{"compound": "NiRh3", "space_group": "Pm-3m", "system": "(111)-oriented surface, t_film = 8.6 Å", "method": "DFT (LDA)", "electronic density of states near the Fermi level (within about 0.2 eV) [states/eV per atom]": 1.898, "spin polarization near EF [%]": 1.01, "maximum local spin moment [μB]": 0.634}
{"compound": "Ga3Zn4Ba2Ge", "space_group": "C222", "system": "point defect Hg_{Ga} (5-fold site), substituted fraction x = 1/9", "method": "DFT-PBEsol", "electronic density of states near the Fermi level (within about 0.4 eV) [states/eV per atom]": 0.450}
{"compound": "Hf2ZrIrAu2Al3", "space_group": "Amm2", "system": "(010) surface, 17.5 Å film", "method": "DFT-HSE06", "calculated bandgap energy [eV]": 0.00}
{"compound": "Pd", "space_group": "Fm-3m", "system": "Nb substituting for Pd, 1 in 27", "method": "DFT-r2SCAN", "unit-cell parameter a [angstrom]": 3.911, "mean dopant-site bond length (CN = 12) [angstrom]": 2.734, "per-atom volume change ΔV/V0 [%]": 0.396}
{"compound": "Ca6MoO8", "space_group": "Fm-3m", "method": "DFT-HSE06", "maximum local spin moment [μB]": 1.626}
{"compound": "FeBa3Sb2O6", "space_group": "P-3m1", "system": "point defect Vac_{Sb} (q = 0), 36-atom supercell, elemental reference states", "method": "DFT-HSE06", "remark": "not the ground state; doubtful: it includes the strain energy of another functional's geometry", "E_form [eV]": 0.08}
{"compound": "Pd6ZnBi", "space_group": "P4/mmm", "system": "Sb substituting for Bi, 1 in 4", "method": "r²SCAN+SOC", "remark": "doubtful: it includes the strain energy of another functional's geometry", "energy of substitution [eV]": -0.76}
{"compound": "FeCs3Br5", "space_group": "I4/mcm", "system": "point defect Cl_{Br} (next to 1 Fe), substituted fraction x = 1/20", "method": "DFT-PBEsol", "calculated energy separation between the highest filled and lowest empty states [eV]": 0.000}
{"compound": "Mo2P3", "space_group": "P-6m2", "system": "point defect Vac_{P} (q = 0) (4-fold site), in the phosphorus-rich limit, using a cell of 35 atoms", "method": "DFT-PBEsol", "E_form [eV]": 3.13}
{"compound": "WMoS3Se", "space_group": "Cm", "method": "rVV10", "mean atomic volume [Å3/atom]": 19.2}
{"compound": "SrAgCu", "space_group": "I-4m2", "system": "Pt substituting for Cu, 1 in 10", "method": "DFT-r2SCAN", "unit-cell parameter a [angstrom]": 4.338, "c [angstrom]": 15.78, "mean dopant-site bond length (CN = 3) [angstrom]": 2.619, "per-atom volume change ΔV/V0 [%]": 0.279}
{"compound": "strontium orthogermanate (Sr2GeO4)", "space_group": "P21/c", "system": "point defect Rb_{Sr} (8-fold site), substituted fraction x = 1/8", "method": "DFT-PBEsol", "calculated maximum bandgap in the neighbourhood of the Fermi energy [eV]": 3.096, "calculated energy separation between the highest filled and lowest empty states [eV]": 0.277}
{"compound": "rutile ruthenium(IV) oxide", "system": "(100)-oriented surface, t_film = 11.2 Å", "method": "DFT-r2SCAN", "electronic density of states near the Fermi level (within about 0.2 eV) [states/eV per atom]": 0.549}
{"compound": "CaB2C2", "space_group": "I4/mcm", "method": "PET-OMat-S (machine-learned potential)", "heat of formation [eV per atom]": -0.37}
{"compound": "SnTi3O8", "space_group": "P2", "system": "point defect As_{O} (site 2 of 4), substituted fraction x = 1/16", "method": "MACE-MPA-0 (machine-learned potential)", "energy of substitution [eV]": 7.03}
{"compound": "V8N", "space_group": "P42/mnm", "method": "DFT-r2SCAN", "mean atomic volume [Å3/atom]": 12.4}